ordered Sn0.5Si0.5O2 (Cmmm, #65), Sb incorporated on the Sn sublattice (SbSn), 1/4 substitution
functional: GGA-PBEsol
calculated widest gap in the density of states around E_F: 1.175 eV
calculated electronic gap between occupied and empty levels: 0.000 eV

ordered LiScTe1.5Se0.5 (R3m, #160)
functional: PET-OMat-S+D3(BJ) (machine-learned potential)
maximum phonon frequency at Γ (simulation cell): 362.1 1/cm

W3S5Te (Cm, #8)
functional: PBE+D3(BJ)
lattice parameter along the a axis: 12.75 Å
unit-cell edge length b: 3.216 Å
unit cell dimension c: 9.783 Å
calculated density: 8.254 g/cm³
average nearest-neighbor distance: 2.438 Å
lattice parameter β (conventional cell): 122.7 °

C15 HfZn2, Nb incorporated on the Hf sublattice (NbHf), 1/8 substitution
functional: GGA-PBEsol
remark: doubtful
DOS within ~0.4 eV of E_F: 0.871 states/eV per atom

Y2O3(0001) slab (R-3c, #167), 7.6 Å thick film
functional: GGA-PBEsol
E_vac − E_CBM: 1.32 eV
measured: Y2O3 (Ia-3): electron affinity 1.84 eV

white tin (Sn), Pb at a substitutional site (PbSn), x_Pb = 6.25%
functional: r²SCAN
DOS within ~0.4 eV of E_F: 0.453 states/eV per atom

Pd2Au (Cmcm, #63)
functional: GGA-PBEsol
DOS within ~0.2 eV of E_F: 1.250 states/eV per atom

Al6C3N2 (R-3m, #166), neutral vacancy on the C sublattice (VC) (4-fold site), 33-atom supercell
functional: GGA-PBE
mean outward NN displacement Δr around the defect: -0.060 Å
largest displacement of a host atom: 0.236 Å

ordered Cd0.8Zn0.2Se0.8S0.2 (Cm, #8)
functional: PW91
electron effective mass m*: 0.07 m0

ordered GaAs0.8Sb0.2(11-20) slab (R3m, #160), 8.1 Å thick film
functional: GGA-PBEsol
E_vac − E_CBM: 4.05 eV

Pb2SSe (Pmn21), (100) surface, 4.3 Å film
functional: GGA-PBEsol
ionisation energy: 4.84 eV

rhombohedral Sb (R-3m), (10-11) surface, 14.4 Å film
functional: PBE+D3(BJ)
work function Φ: 4.43 eV
measured: Sb (R-3m): work function 4.55 eV (polycrystal, preferred literature value)